Within RPBE on r2SCAN geometries, vacancy-mediated Fe diffusion in RhAl in Pm-3m, No. 221 (substitutional on the Al site, paired with an Al vacancy, chemical potentials limited by the elemental phases or spontaneous vacancy formation, competing compounds neglected) (remark: the same calculation in r2SCAN missed its lab check; diffusion in real samples may be far faster) is found to have a Q with thermal equilibrium vacancies (Rh-rich limit) of 2.42 eV and a Q with thermal equilibrium vacancies (Al-rich limit) of 4.00 eV.
Vacancy-mediated Ag diffusion in RhSi in Pnma, No. 62 (Rh sublattice, paired with V_Rh, lattice parameters b < a < c, rich limits at the elemental references or the onset of spontaneous vacancy formation, other compounds not considered) was studied in optB86b-vdW on r2SCAN geometries (remark: the same calculation in r2SCAN missed its lab check; an upper bound; diffusion in real samples may be far faster), where its Q with thermal equilibrium vacancies (Rh-rich limit) equals 5.39 eV and its Q with thermal equilibrium vacancies (Si-rich limit) equals 3.82 eV.
Vacancy-mediated Os diffusion in TiSi2 in Cmcm, No. 63 (on the Ti site, paired with a V_Ti, axes a < c < b, rich limits from the pure elements or spontaneous vacancy formation, competing phases ignored) was studied in RPBE on r2SCAN geometries (remark: the same calculation in r2SCAN missed its lab check; an upper bound; diffusion in real samples may be far faster), where its Q with thermal equilibrium vacancies (Ti-rich limit) equals 6.21 eV and its Q with thermal equilibrium vacancies (Si-rich limit) equals 4.84 eV.
In migration by the vacancy mechanism in Mo3Al in Pm-3n (on Mo's site, paired with a vacancy of Mo, rich limits set by the pure elements or spontaneous vacancies, ignoring other compounds) was studied in optB86b-vdW on r2SCAN geometries (remark: the same calculation in r2SCAN missed its lab check; an upper bound; diffusion in real samples may be far faster), where its Q with thermal equilibrium vacancies (Mo-rich limit) equals 5.54 eV and its Q with thermal equilibrium vacancies (Al-rich limit) equals 5.23 eV.
Within PBEsol on r2SCAN geometries, vacancy-mediated Cr diffusion in ZrSi2 in Cmcm, No. 63 (Zr-site substitution with a V_Zr partner, c < a < b setting, rich conditions bounded by elemental references or zero vacancy formation energy, other phases neglected) (remark: the same calculation in r2SCAN missed its lab check; may not be converged with the cell's size; an upper bound; diffusion in real samples may be far faster) is found to have a Q with thermal equilibrium vacancies (Zr-rich limit) of 7.64 eV and a Q with thermal equilibrium vacancies (Si-rich limit) of 5.36 eV.
Within PBEsol on r2SCAN geometries, vacancy-mediated Nb diffusion in W in Pm-3n, No. 223 (W-site substitutional–vacancy pair, vacancy also on the W site) (remark: the same calculation in r2SCAN missed its lab check on differences between solutes) is found to have an activation energy for diffusion including vacancy formation, thermal equilibrium vacancies of 6.66 eV and an Ea for diffusion at constant cv of 2.91 eV.
Vacancy-mediated Os diffusion in TaN in P-6m2, No. 187 (substitutional on the Ta site, paired with a Ta vacancy, chemical potentials limited by the elemental phases or spontaneous vacancy formation, competing compounds neglected) was studied in r2SCAN meta-GGA (remark: this method missed its lab check; diffusion in real samples may be far faster), where its Q with thermal equilibrium vacancies (Ta-rich limit) equals 6.02 eV and its Q with thermal equilibrium vacancies (N-rich limit) equals 3.36 eV.
Vacancy-mediated Hf diffusion in NbN in P-6m2, No. 187 (substitutional on the Nb site, paired with a Nb vacancy, chemical potentials limited by the elemental phases or spontaneous vacancy formation, competing compounds neglected) was studied in PBEsol on r2SCAN geometries (remark: the same calculation in r2SCAN missed its lab check; diffusion in real samples may be far faster), where its Q with thermal equilibrium vacancies (Nb-rich limit) equals 6.52 eV and its Q with thermal equilibrium vacancies (N-rich limit) equals 3.86 eV.